{"formula": "Cu1 O5 Si2", "sg": "C2/m, monoclinic", "xc": "r²SCAN+U+rVV10", "sliding energy barrier [meV Å⁻²]": 2.50, "interlayer slip barrier (harder-to-shear interface if there are two) [meV Å⁻²]": 2.50}